Relaxed structures from a DFT study of interstitial H near the interface of ZrO2/SiO2 on Si(001)

They can include metastable forms and reference structures, such as a clean host or a free molecule. Learned potentials proposed many of the starting structures, and made any amorphous part.

A periodic cell (H5O130Si122Zr33, charge -1), relaxed in r2SCAN:
290
Lattice="10.8885 0 0 0 10.8885 0 1.0815 -0.3679 38.1182" pbc="T T T"
O 2.844 2.735 0.191
O 8.299 8.123 0.24
Si 4.027 3.857 0.312
Si 9.449 9.273 0.29
Si 1.581 1.736 0.447
Si 1.986 7.041 0.401
Si 4.083 9.387 0.445
Si 7.184 6.976 0.521
Si 7.499 1.8 0.593
Si 9.169 3.581 0.635
Si 2.809 0.052 1.642
Si 0.226 8.145 1.568
Si 8.47 0.023 1.743
Si 5.662 2.781 1.681
Si 3.016 5.462 1.748
Si 8.289 5.387 1.823
Si 5.614 8.197 1.77
Si 0.086 2.764 1.884
Si 4.254 1.379 3.003
Si 9.764 6.797 3.024
Si 1.509 9.531 3.025
Si 1.543 4.16 3.098
Si 7.015 9.577 3.072
Si 9.764 1.298 3.224
Si 6.908 4.106 3.186
Si 4.322 6.807 3.156
Si 5.607 0.028 4.412
Si 2.907 2.738 4.403
Si 2.889 8.19 4.414
Si 8.381 8.167 4.396
Si 8.326 2.708 4.47
Si 0.192 5.49 4.467
Si 0.234 10.836 4.521
Si 5.622 5.468 4.561
Si 1.582 1.373 5.816
Si 6.955 1.366 5.811
Si 4.226 4.083 5.829
Si 9.709 4.093 5.804
Si 1.542 6.847 5.811
Si 7.033 6.838 5.832
Si 4.26 9.544 5.792
Si 9.709 9.499 5.824
Si 8.334 -0.002 7.143
Si 2.923 0.018 7.189
Si 5.607 2.731 7.168
Si 11.074 2.727 7.16
Si 8.364 5.449 7.192
Si 2.881 5.472 7.163
Si 5.634 8.19 7.166
Si 11.066 8.159 7.193
Si 9.686 1.361 8.507
Si 1.53 4.116 8.521
Si 6.969 4.083 8.529
Si 4.264 6.809 8.522
Si 1.539 9.53 8.53
Si 6.997 9.548 8.533
Si 4.282 1.381 8.554
Si 9.713 6.808 8.567
Si 5.661 0.025 9.897
Si 11.023 -0.022 9.863
Si 8.314 2.705 9.885
Si 2.917 2.783 9.868
Si 5.615 5.445 9.894
Si 11.062 5.44 9.916
Si 2.917 8.178 9.888
Si 8.334 8.177 9.908
Si 1.521 1.383 11.111
Si 9.647 4.083 11.232
Si 1.546 6.819 11.248
Si 4.319 9.538 11.227
Si 6.991 1.355 11.321
Si 4.279 4.103 11.302
Si 6.955 6.817 11.255
Si 9.669 9.536 11.301
Si 2.93 0.085 12.434
Si 11.014 2.651 12.477
Si 2.923 5.511 12.635
Si 8.301 5.461 12.611
Si 11.07 8.17 12.613
Si 8.29 -0.044 12.736
Si 5.636 2.726 12.687
Si 5.645 8.185 12.662
Si 1.489 4.038 13.747
Si 1.628 9.608 13.775
Si 4.241 1.308 13.966
Si 9.732 1.322 13.978
Si 9.694 6.814 13.973
Si 6.965 4.121 14.056
Si 4.212 6.923 14.067
Si 6.966 9.473 14.2
Si 2.584 2.513 15.102
Si 10.894 5.175 15.111
Si 0.512 0.177 15.2
Si 8.657 2.962 15.24
Si 5.794 5.762 15.335
Si 3.236 8.771 15.251
Si 5.055 10.397 15.277
Si 8.202 7.83 15.517
O 1.526 1.382 15.633
O 9.787 4.08 15.678
O 7.01 6.753 15.791
H 0.795 5.797 16.196
O 3.018 3.33 16.429
O 8.066 2.216 16.558
O 11.154 10.228 16.588
H 5.326 -0.058 16.677
O 5.017 5.413 16.717
O 2.445 8.639 16.708
O 8.866 8.069 17.001
Si 1.239 9.344 17.569
O 6.509 3.701 17.928
Si 2.572 3.374 17.991
O 10.002 5.893 18.028
Si 7.849 2.795 18.077
O 1.079 4.014 18.129
Si 5.269 4.716 18.154
O 11.188 8.223 18.244
Si 9.75 7.476 18.251
O 9.33 3.381 18.419
O 2.64 1.871 18.557
O 3.821 4.168 18.664
Si 10.496 4.486 18.711
O 1.921 10.249 18.715
O 7.385 1.599 19.039
O 5.761 5.726 19.306
Si 2.048 0.751 19.546
O 8.985 7.738 19.678
O 0.57 1.284 19.954
O 6.637 10.137 20.009
Si 7.52 0.599 20.291
O 10.682 4.724 20.28
O 9.115 0.274 20.407
O 7.918 4.55 20.359
Si 6.507 5.251 20.694
O 2.959 0.559 20.86
Si 10.353 1.044 21.087
Si 9.229 8.015 21.272
Zr 6.037 8.83 21.357
O 5.481 4.232 21.508
O 6.508 6.705 21.468
O 10.457 8.944 21.534
O 7.111 1.231 21.714
Zr 9.496 4.477 21.823
O 3.356 5.746 21.751
O 9.947 2.415 21.907
O 4.195 8.225 21.989
O 3.035 3.142 22.149
O 9.383 6.62 22.147
O 7.917 8.661 22.088
O 1.6 7.661 22.216
Si 4.064 4.373 22.255
O 10.979 0.275 22.376
H 7.717 4.969 22.375
Si 3.068 7.16 22.463
O 5.36 10.333 22.637
Zr 3.236 1.036 22.772
Zr 0.722 9.226 23.15
O 11.28 4.771 23.157
O 2.601 9.975 23.328
Zr 7.584 6.555 23.369
Zr 6.63 0.853 23.625
O 1.645 1.832 23.687
O 4.952 1.97 23.684
O 3.94 4.579 23.919
Zr 10.453 1.562 23.994
O 8.436 1.98 24.107
Zr 1.879 3.856 24.124
O 6.481 4.981 24.109
O 3.347 7.188 24.137
O 5.88 7.59 24.11
O 8.927 4.793 24.158
Zr 4.457 9.192 24.203
O 11.487 7.869 24.738
O 10.698 -0.24 24.836
Zr 10.454 6.021 24.764
O 8.742 7.421 24.86
O 6.266 10.136 24.967
Zr 5.044 5.954 25.148
O 3.743 0.31 25.176
Zr 7.562 3.602 25.218
O 11.05 3.064 25.302
O 1.413 5.477 25.492
O 6.614 1.668 25.661
Zr 4.55 2.23 25.808
O 2.726 3.033 25.932
Zr 2.129 7.317 26.118
O 3.733 8.743 26.124
O 5.602 4 26.202
O 6.693 6.309 26.523
O 8.626 9.776 26.606
O 3.737 6.028 26.67
O 9.857 6.033 26.701
Zr 6.839 -0.208 26.859
Zr 8.338 7.578 26.853
Zr 10.544 10.432 26.891
O 1.514 0.802 27.027
O 1.311 9.143 27.002
Zr 3.076 10.471 27.014
O 8.035 3.764 27.121
O 9.953 1.484 27.153
Zr 0.971 2.755 27.19
O 4.727 0.924 27.482
O 6.483 8.875 27.71
Zr 6.518 4.922 28.089
O 9.999 7.994 28.134
O 1.821 6.83 28.181
O 7.302 1.134 28.343
O 10.449 3.936 28.329
O 2.296 3.742 28.432
Zr 8.95 2.493 28.582
O 4.91 3.712 28.743
Zr 3.363 5.478 28.654
O 8.086 6.178 28.702
Zr 10.027 5.898 28.855
O 5.205 6.425 29.029
O 2.859 9.633 29.001
O 10.649 10.365 29.035
Zr 0.862 8.543 29.122
Zr 5.621 1.866 29.38
Zr 5.786 8.365 29.55
O 0.87 1.901 29.571
O 7.329 3.447 29.604
O 5.411 10.517 29.864
O 3.717 1.498 30.058
O 11.05 7.009 30.297
Zr 2.348 2.974 30.359
O 9.246 1.838 30.5
O 2.787 5.144 30.535
O 7.403 8.23 30.563
Zr 3.573 10.353 30.697
Zr 10.9 0.492 30.782
O 9.586 4.621 30.941
O 4.448 8.498 31.121
O 1.023 9.396 31.056
O 5.88 2.455 31.462
Zr 7.947 3.237 31.601
O 1.96 0.892 31.82
O 1.084 3.666 31.917
Si 7.716 8.422 32.134
O 3.57 3.427 32.211
Si 10.607 4.5 32.172
O 7.081 4.945 32.27
Zr 11.182 7.909 32.318
O 9.181 7.879 32.417
O 9.893 0.047 32.501
O 2.429 7.235 32.47
O 7.451 9.965 32.53
Si 4.852 2.609 32.711
Zr 2.542 5.196 32.657
O 11.242 5.841 32.802
O 7.852 1.715 32.883
O 3.204 9.863 32.937
O 6.528 7.596 32.966
Si 8.422 0.236 33.143
O 4.249 1.159 33.141
Si 2.746 0.503 33.203
O 4.746 5.951 33.182
Zr 4.089 7.989 33.183
O 9.785 3.619 33.306
Si 6.392 5.947 33.295
O 5.444 3.331 34.058
O 11.208 8.725 34.152
O 1.913 0.799 34.525
O 2.413 5.208 34.635
O 7.2 5.832 34.713
O 8.272 0.056 34.772
Si 9.991 3.452 34.952
O 3.413 7.617 35.052
O 11.512 2.901 35.316
O 8.802 2.513 35.488
O 9.641 4.918 35.532
O 9.255 7.473 35.462
O 3.487 2.549 35.559
Si 5.115 2.802 35.575
Si 10.752 8.144 35.573
O 6.204 1.577 35.73
Si 1.955 1.965 35.655
Si 8.486 6.064 35.683
Si 2.429 6.457 35.655
Si 7.817 1.246 35.763
O 11.816 6.992 35.971
O 5.438 3.801 36.833
O 10.79 9.231 36.819
O 1.86 1.264 37.12
O 2.855 5.874 37.121
O 7.844 6.007 37.181
O 8.143 0.781 37.271
H 10.749 3.641 37.433
H 5.813 9.591 37.353
O 4.082 7.883 38.095

A periodic cell (H5O130Si122Zr33, charge -1), relaxed in r2SCAN:
290
Lattice="10.8885 0 0 0 10.8885 0 1.0815 -0.3679 38.1182" pbc="T T T"
O 2.859 2.735 0.186
O 8.317 8.119 0.245
Si 4.039 3.861 0.301
Si 9.463 9.272 0.292
Si 1.595 1.736 0.439
Si 2.003 7.041 0.393
Si 4.103 9.384 0.432
Si 7.201 6.972 0.521
Si 7.517 1.8 0.579
Si 9.19 3.582 0.622
Si 2.831 0.053 1.63
Si 0.247 8.148 1.562
Si 8.488 0.028 1.737
Si 5.682 2.785 1.666
Si 3.035 5.465 1.741
Si 8.314 5.385 1.818
Si 5.634 8.199 1.764
Si 0.105 2.768 1.876
Si 4.277 1.382 2.989
Si 9.789 6.798 3.016
Si 1.534 9.534 3.016
Si 1.565 4.162 3.089
Si 4.344 6.809 3.149
Si 7.036 9.579 3.065
Si 9.786 1.301 3.217
Si 6.93 4.105 3.177
Si 5.632 0.033 4.402
Si 2.933 2.742 4.391
Si 2.915 8.195 4.406
Si 8.406 8.172 4.385
Si 8.352 2.712 4.461
Si 0.218 5.495 4.459
Si 0.262 10.841 4.51
Si 5.649 5.471 4.551
Si 1.61 1.377 5.805
Si 6.983 1.369 5.801
Si 4.253 4.086 5.818
Si 9.736 4.098 5.794
Si 7.061 6.842 5.822
Si 1.57 6.852 5.802
Si 4.287 9.549 5.782
Si 9.738 9.504 5.812
Si 8.365 0.003 7.131
Si 0.217 2.734 7.149
Si 2.954 0.024 7.178
Si 5.638 2.736 7.157
Si 2.913 5.479 7.152
Si 8.395 5.457 7.182
Si 0.207 8.166 7.182
Si 5.664 8.197 7.155
Si 4.316 1.385 8.543
Si 9.718 1.369 8.495
Si 1.564 4.123 8.508
Si 6.999 4.09 8.516
Si 4.296 6.816 8.511
Si 1.571 9.536 8.518
Si 7.03 9.553 8.521
Si 9.746 6.815 8.556
Si 11.057 -0.013 9.849
Si 5.696 0.03 9.887
Si 8.347 2.715 9.87
Si 2.957 2.793 9.854
Si 5.65 5.454 9.883
Si 11.1 5.45 9.903
Si 2.952 8.188 9.877
Si 8.368 8.184 9.897
Si 1.563 1.391 11.091
Si 9.681 4.096 11.213
Si 1.586 6.828 11.237
Si 6.991 6.825 11.246
Si 4.358 9.542 11.219
Si 7.026 1.366 11.306
Si 4.318 4.112 11.293
Si 9.705 9.545 11.287
Si 2.974 0.1 12.416
Si 11.057 2.667 12.447
Si 2.966 5.522 12.626
Si 8.342 5.473 12.6
Si 11.109 8.182 12.597
Si 8.326 -0.031 12.717
Si 5.678 2.737 12.68
Si 5.681 8.186 12.659
Si 1.522 4.052 13.725
Si 1.674 9.619 13.75
Si 9.781 1.338 13.942
Si 4.277 1.323 13.957
Si 7.014 4.13 14.049
Si 9.733 6.831 13.961
Si 4.256 6.917 14.077
Si 7 9.491 14.182
Si 2.615 2.533 15.085
Si 10.94 5.197 15.098
Si 0.555 0.192 15.166
Si 8.726 2.979 15.212
Si 3.276 8.778 15.231
Si 5.089 10.409 15.265
Si 5.85 5.76 15.35
Si 8.239 7.859 15.495
O 1.563 1.397 15.62
O 9.844 4.096 15.686
O 7.057 6.773 15.775
H 0.844 5.825 16.176
O 3.036 3.379 16.402
O 8.169 2.205 16.531
O 11.174 10.231 16.541
H 5.362 -0.05 16.666
O 2.472 8.646 16.68
O 5.136 5.389 16.758
O 8.895 8.116 16.979
Si 1.263 9.359 17.528
O 6.463 3.517 17.948
Si 7.869 2.714 18.046
Si 2.57 3.415 17.959
O 10.004 5.931 18.004
O 1.056 4.028 18.071
Si 5.32 4.639 18.178
Si 9.772 7.52 18.229
O 11.221 8.24 18.216
O 2.618 1.911 18.51
O 9.228 3.492 18.504
O 3.818 4.207 18.653
Si 10.493 4.523 18.675
O 1.934 10.284 18.657
O 7.527 1.467 18.976
O 5.947 5.573 19.331
Si 2.043 0.779 19.497
O 9.023 7.784 19.656
O 11.443 1.287 19.921
O 6.665 10.1 20.024
O 10.736 4.761 20.238
Si 7.556 0.55 20.302
O 9.145 0.249 20.54
O 2.974 0.588 20.786
Si 6.394 5.222 20.861
Si 10.416 1.036 21.131
O 7.847 4.566 21.088
Si 9.215 8.039 21.26
Zr 5.948 8.866 21.402
O 5.301 4.177 21.486
O 6.385 6.694 21.547
O 10.405 8.992 21.609
O 7.069 1.266 21.651
O 3.259 5.765 21.715
O 4.09 8.23 21.75
Zr 9.732 4.479 21.881
O 10.035 2.414 21.958
O 9.356 6.627 22.102
O 7.883 8.624 22.073
O 2.849 3.163 22.156
Si 3.897 4.374 22.235
O 1.537 7.654 22.243
O 11.157 0.305 22.383
Si 3.035 7.203 22.41
O 5.314 10.346 22.645
Zr 3.108 1.017 22.73
O 11.326 4.813 23.208
Zr 0.709 9.21 23.199
O 2.605 9.957 23.349
Zr 7.604 6.73 23.379
H 6.586 2.912 23.514
Zr 6.593 1.01 23.573
O 4.682 1.846 23.736
O 1.667 1.824 23.855
O 3.876 4.602 23.89
O 6.489 5.156 23.918
O 8.881 4.86 23.956
Zr 10.49 1.51 24.077
O 3.385 7.245 24.078
O 5.898 7.723 24.074
O 8.524 1.837 24.214
Zr 1.892 3.83 24.238
Zr 4.446 9.299 24.309
Zr 10.439 6.004 24.826
O 11.482 7.819 24.782
O 10.736 10.568 24.85
O 8.756 7.461 24.878
Zr 7.508 3.619 25.02
O 6.235 10.209 24.972
Zr 5.032 5.995 25.058
O 3.701 0.224 25.321
O 11.011 3.094 25.351
O 1.393 5.465 25.566
O 6.567 1.691 25.691
Zr 4.542 2.195 25.845
O 2.718 3.041 26.023
O 5.592 4.05 25.989
Zr 2.145 7.298 26.15
O 3.743 8.695 26.201
O 6.674 6.334 26.448
O 3.755 5.993 26.629
O 8.63 9.756 26.609
O 9.78 5.981 26.707
Zr 6.845 -0.198 26.832
Zr 8.303 7.593 26.889
Zr 10.544 10.403 26.922
O 7.957 3.702 27.046
O 1.304 9.108 27.047
O 1.499 0.776 27.069
Zr 3.059 10.431 27.108
O 9.947 1.449 27.154
Zr 0.949 2.728 27.248
O 4.738 0.884 27.525
O 6.505 8.861 27.714
Zr 6.504 4.883 27.948
O 1.864 6.823 28.205
O 9.986 7.938 28.15
O 10.398 3.921 28.341
O 7.292 1.096 28.359
Zr 8.878 2.489 28.52
O 4.906 3.643 28.543
O 2.247 3.742 28.484
Zr 3.371 5.449 28.635
O 8.023 6.168 28.667
Zr 9.959 5.865 28.887
O 5.198 6.393 28.999
O 10.619 10.323 29.044
O 2.827 9.591 29.087
Zr 0.845 8.503 29.159
Zr 5.605 1.853 29.346
Zr 5.785 8.314 29.54
O 0.866 1.871 29.565
O 7.278 3.446 29.573
O 5.417 10.489 29.871
O 3.712 1.487 30.058
O 11.04 6.954 30.308
Zr 2.332 2.944 30.384
O 9.224 1.856 30.464
O 2.889 5.096 30.55
O 7.394 8.184 30.571
Zr 3.615 10.342 30.729
Zr 10.862 0.485 30.772
O 9.539 4.645 30.942
O 4.472 8.469 31.135
O 0.935 9.371 31.082
O 5.827 2.491 31.436
Zr 7.906 3.23 31.561
O 1.939 0.874 31.822
O 1.044 3.687 31.876
Si 7.693 8.407 32.14
Si 10.566 4.505 32.167
O 3.498 3.372 32.28
O 7.076 4.938 32.278
Zr 11.154 7.892 32.341
O 9.157 7.87 32.44
O 9.856 0.07 32.498
O 2.413 7.216 32.462
O 7.424 9.954 32.514
Si 4.826 2.588 32.711
Zr 2.511 5.18 32.651
O 11.211 5.826 32.827
O 7.793 1.71 32.851
O 3.184 9.837 32.933
O 6.511 7.585 32.985
Si 8.38 0.24 33.124
O 4.254 1.113 33.116
Si 2.734 0.481 33.198
O 4.737 5.929 33.194
Zr 4.081 7.961 33.178
O 9.769 3.597 33.295
Si 6.383 5.933 33.305
O 5.439 3.304 34.053
O 11.203 8.723 34.164
O 1.918 0.783 34.529
O 2.404 5.199 34.633
O 7.194 5.82 34.723
O 8.235 0.056 34.755
Si 9.982 3.439 34.937
O 3.402 7.61 35.054
O 11.503 2.885 35.305
O 8.792 2.504 35.48
O 9.639 4.905 35.523
O 9.254 7.463 35.472
Si 1.951 1.958 35.649
O 3.482 2.544 35.557
Si 5.108 2.798 35.574
Si 10.751 8.136 35.581
Si 8.486 6.052 35.683
Si 2.424 6.447 35.653
Si 7.805 1.24 35.76
O 6.193 1.574 35.752
O 11.812 6.982 35.981
O 5.434 3.811 36.821
O 10.795 9.23 36.821
O 1.863 1.264 37.119
O 2.859 5.868 37.12
O 7.857 5.994 37.188
O 8.156 0.77 37.264
H 5.834 9.586 37.34
H 10.772 3.649 37.423
O 4.103 7.879 38.086

A periodic cell (H5O130Si122Zr33, charge +1), relaxed in r2SCAN:
290
Lattice="10.8885 0 0 0 10.8885 0 1.0815 -0.3679 38.1182" pbc="T T T"
O 2.862 2.741 0.215
Si 4.044 3.861 0.282
O 8.325 8.123 0.275
Si 9.472 9.272 0.269
Si 1.596 1.737 0.416
Si 2.01 7.033 0.363
Si 4.113 9.386 0.414
Si 7.21 6.967 0.501
Si 7.525 1.801 0.553
Si 9.199 3.584 0.602
Si 2.836 0.051 1.626
Si 0.254 8.14 1.565
Si 8.488 0.027 1.735
Si 5.688 2.779 1.669
Si 3.034 5.461 1.744
Si 8.321 5.377 1.817
Si 5.638 8.196 1.759
Si 0.102 2.763 1.874
Si 4.279 1.376 2.98
Si 9.792 6.791 3.006
Si 1.537 9.53 3.005
Si 1.567 4.153 3.078
Si 4.344 6.807 3.138
Si 7.039 9.572 3.053
Si 9.784 1.297 3.21
Si 6.933 4.101 3.171
Si 5.633 0.026 4.405
Si 2.933 2.731 4.399
Si 2.913 8.19 4.412
Si 8.406 8.162 4.39
Si 8.35 2.706 4.471
Si 0.215 5.482 4.463
Si 0.258 10.831 4.511
Si 5.644 5.463 4.552
Si 1.604 1.365 5.803
Si 6.981 1.358 5.801
Si 4.253 4.077 5.817
Si 9.734 4.088 5.796
Si 1.569 6.84 5.797
Si 7.056 6.83 5.817
Si 4.287 9.542 5.779
Si 9.737 9.493 5.809
Si 8.361 -0.012 7.142
Si 2.947 0.01 7.188
Si 0.212 2.719 7.162
Si 5.634 2.724 7.168
Si 8.387 5.443 7.192
Si 2.909 5.464 7.163
Si 5.659 8.183 7.164
Si 11.091 8.152 7.19
Si 4.307 1.373 8.544
Si 9.71 1.354 8.501
Si 1.558 4.107 8.513
Si 6.995 4.076 8.524
Si 4.293 6.8 8.515
Si 1.566 9.521 8.523
Si 7.024 9.536 8.524
Si 9.737 6.803 8.557
Si 5.688 0.016 9.896
Si 11.048 -0.031 9.866
Si 8.34 2.697 9.894
Si 2.946 2.776 9.871
Si 5.641 5.435 9.903
Si 11.088 5.433 9.913
Si 2.943 8.167 9.892
Si 8.358 8.164 9.913
Si 1.551 1.374 11.102
Si 9.676 4.081 11.228
Si 1.574 6.804 11.243
Si 4.354 9.521 11.217
Si 7.01 1.347 11.318
Si 4.308 4.089 11.307
Si 6.984 6.802 11.259
Si 9.692 9.525 11.295
Si 2.966 0.079 12.431
Si 11.051 2.65 12.483
Si 8.329 5.443 12.638
Si 2.946 5.493 12.646
Si 11.093 8.152 12.612
Si 8.309 -0.054 12.734
Si 5.663 2.714 12.71
Si 5.672 8.17 12.672
Si 1.663 9.591 13.74
Si 1.517 4.027 13.767
Si 4.261 1.294 13.978
Si 9.758 1.317 13.95
Si 9.725 6.803 13.98
Si 6.996 4.099 14.083
Si 4.234 6.905 14.064
Si 6.984 9.47 14.196
Si 2.598 2.491 15.143
Si 10.93 5.173 15.145
Si 0.528 0.153 15.169
Si 3.251 8.752 15.246
Si 8.709 2.938 15.275
Si 5.076 10.385 15.294
Si 5.816 5.75 15.37
Si 8.227 7.835 15.519
O 1.535 1.349 15.634
O 9.833 4.062 15.699
O 7.039 6.75 15.758
H 0.84 5.805 16.212
O 3.037 3.293 16.468
O 11.119 10.148 16.496
O 8.168 2.163 16.592
H 5.356 -0.073 16.691
O 2.428 8.59 16.666
O 5.06 5.432 16.761
O 8.869 8.087 16.994
Si 1.219 9.316 17.517
O 6.482 3.611 17.858
Si 2.572 3.379 18.035
O 9.988 5.897 17.983
Si 7.835 2.742 18.091
O 1.051 3.99 18.087
Si 5.303 4.675 18.18
Si 9.746 7.48 18.25
O 11.192 8.205 18.225
O 9.222 3.475 18.534
O 2.643 1.903 18.649
O 1.898 10.297 18.575
O 3.82 4.213 18.674
Si 10.49 4.506 18.695
O 7.362 1.583 19.073
O 5.943 5.614 19.317
Si 1.95 0.732 19.517
O 8.981 7.737 19.661
O 11.344 1.269 19.844
O 6.581 10.136 20.04
O 10.749 4.803 20.239
Si 7.493 0.571 20.329
O 9.085 0.236 20.398
Si 6.418 5.266 20.842
O 2.682 0.393 20.886
Si 10.321 1.029 21.061
O 7.867 4.606 21.056
Si 9.234 8.043 21.256
H 4.651 1.628 21.402
Zr 5.979 8.879 21.44
O 5.348 4.221 21.485
O 6.415 6.731 21.539
O 10.469 8.961 21.503
O 3.304 5.8 21.711
O 7.169 1.202 21.765
O 9.992 2.438 21.858
Zr 9.739 4.494 21.876
O 4.126 8.27 21.864
O 9.363 6.643 22.122
O 7.917 8.661 22.079
O 2.899 3.2 22.169
Si 3.948 4.41 22.235
O 1.553 7.667 22.245
O 10.941 0.283 22.363
Si 3.043 7.215 22.437
Zr 3.31 1.06 22.654
O 5.293 10.397 22.691
O 11.328 4.817 23.186
Zr 0.727 9.262 23.153
Zr 7.62 6.706 23.396
O 2.607 9.969 23.381
Zr 6.611 0.912 23.663
O 1.638 1.835 23.704
O 4.959 2.043 23.809
O 3.896 4.639 23.889
O 6.504 5.078 23.915
Zr 10.483 1.565 23.992
O 8.892 4.914 23.986
O 8.448 2.067 24.09
O 3.378 7.249 24.109
O 5.903 7.695 24.066
Zr 1.91 3.813 24.18
Zr 4.415 9.28 24.276
O 10.697 -0.235 24.832
Zr 10.474 6.054 24.794
O 11.493 7.877 24.756
O 8.763 7.505 24.861
O 6.297 10.179 24.979
Zr 7.56 3.668 25.132
Zr 5.055 5.989 25.06
O 3.78 0.302 25.253
O 11.037 3.103 25.314
O 1.415 5.496 25.534
O 6.661 1.701 25.711
Zr 4.588 2.241 25.882
O 2.745 3.041 25.964
O 5.636 4.063 26.043
Zr 2.155 7.327 26.118
O 3.759 8.743 26.183
O 6.726 6.321 26.427
O 3.782 6.029 26.623
O 8.646 9.795 26.63
O 9.818 6.027 26.685
Zr 6.847 -0.195 26.873
Zr 8.333 7.622 26.872
Zr 10.563 10.452 26.89
O 1.524 0.816 27.034
O 1.32 9.149 27.015
O 8.04 3.78 27.051
Zr 3.08 10.475 27.058
O 9.971 1.5 27.155
Zr 0.966 2.765 27.202
O 4.78 0.882 27.52
O 6.53 8.847 27.709
Zr 6.525 4.933 27.995
O 10.012 7.97 28.139
O 1.874 6.849 28.183
O 10.443 3.956 28.33
O 7.335 1.131 28.362
O 2.293 3.752 28.443
Zr 8.938 2.515 28.554
O 4.941 3.644 28.551
Zr 3.371 5.477 28.613
O 8.057 6.202 28.668
Zr 9.997 5.903 28.864
O 5.224 6.394 28.991
O 2.85 9.64 29.036
O 10.648 10.36 29.029
Zr 0.869 8.544 29.128
Zr 5.645 1.872 29.353
Zr 5.814 8.329 29.541
O 0.883 1.901 29.557
O 7.32 3.478 29.57
O 5.445 10.49 29.857
O 3.746 1.503 30.053
O 11.065 6.994 30.295
Zr 2.361 2.963 30.356
O 9.253 1.874 30.48
O 2.887 5.122 30.526
O 7.42 8.199 30.571
Zr 3.628 10.354 30.697
Zr 10.902 0.5 30.765
O 9.568 4.657 30.932
O 4.473 8.474 31.112
O 0.987 9.397 31.061
O 5.871 2.499 31.437
Zr 7.94 3.253 31.57
O 1.973 0.897 31.808
O 1.078 3.7 31.869
Si 7.72 8.428 32.138
O 3.54 3.403 32.247
Si 10.6 4.521 32.151
O 7.1 4.959 32.272
Zr 11.179 7.911 32.309
O 9.183 7.89 32.444
O 9.889 0.075 32.487
O 2.433 7.238 32.457
O 7.448 9.977 32.506
Zr 2.539 5.201 32.625
Si 4.854 2.613 32.697
O 11.239 5.846 32.808
O 7.835 1.732 32.867
O 3.223 9.862 32.92
O 6.532 7.608 32.981
Si 8.414 0.254 33.113
O 4.278 1.15 33.13
Si 2.766 0.503 33.182
O 4.756 5.95 33.179
Zr 4.102 7.985 33.16
O 9.798 3.617 33.286
Si 6.4 5.956 33.291
O 5.458 3.333 34.045
O 11.234 8.728 34.153
O 1.94 0.8 34.514
O 2.42 5.203 34.617
O 8.271 0.062 34.748
O 7.209 5.836 34.716
Si 10.005 3.453 34.923
O 3.427 7.619 35.05
O 11.524 2.902 35.309
O 8.824 2.515 35.487
O 9.659 4.915 35.521
O 9.275 7.473 35.479
Si 1.971 1.972 35.627
O 3.504 2.554 35.571
Si 5.129 2.808 35.552
Si 2.445 6.454 35.625
Si 10.777 8.138 35.559
Si 7.829 1.252 35.733
O 6.218 1.591 35.74
Si 8.506 6.06 35.662
O 11.839 6.994 35.989
O 5.449 3.811 36.821
O 10.808 9.231 36.815
O 1.872 1.274 37.106
O 2.878 5.861 37.102
O 7.875 5.996 37.176
O 8.159 0.775 37.251
H 5.84 9.587 37.323
H 10.798 3.666 37.416
O 4.109 7.878 38.096
